DFT results

With HSE06, we obtain for Br6 La1 Rb3 in P21/c a calculated minimum direct energy gap of 5.88 eV, a calculated E_gap with SO coupling of 5.73 eV and a calculated lowest direct bandgap including spin-orbit interaction of 5.73 eV.
Calculations on Ag4 Au2 Sr3 in C2/m with r2SCAN yield a Fermi-level density of states of 0.34 per eV per atom.
Calculations on Au6 V1 Zn1 in P4/mmm with r2SCAN yield a largest spin magnetic moment in an atom-centered sphere of 2.69 Bohr magnetons.
With r2SCAN, we obtain for Ba2 Zn3 in Cmcm an imaginary dielectric function ε2 (interband only) at 0.5 eV of 72, an imaginary dielectric function ε2 (interband only) at 0.75 eV of 55, an imaginary dielectric function ε2 (interband only) at 1 eV of 40, an imaginary dielectric function ε2 (interband only) at 1.25 eV of 26, an imaginary dielectric function ε2 (interband only) at 1.5 eV of 18 and an imaginary dielectric function ε2 (interband only) at 2 eV of 7.0.